First-principles data

At the r²SCAN level, Ag4O8SiSnZn2 (P1) shows an Ag2ZnSiO4–Ag2ZnSnO4 mixing energy (Pc endmembers as reference) of 6.006 meV/atom.